With HSE06, we obtain for FeAs4(001) surface (C2/m, monoclinic) (9.3 Å film) (remark: doubtful) an electron work function of 4.98 eV.